Computed values

When a native carbon interstitial complexed with arsenic substituting for silicon in 4H-SiC [P63mc] (4H polytype, charge 0, spin 1/2, on the hexagonal site of Si, about Cs symmetry, nucleus: C with 1 C at 1.40 Å and 3 Si at 1.83 to 1.88 Å, 1.4 Å from the atom with the most spin) is calculated with HSE06, the smallest-magnitude principal value of the ¹³C hyperfine tensor is -16.0 MHz, the middle principal component of the carbon-13 HFC tensor (ordered by magnitude) is -18.6 MHz, the largest-magnitude principal value of the ¹³C hyperfine tensor is 21.8 MHz and the part of the ¹³C hyperfine constant a_iso due to core-electron spin polarization is -12.9 MHz.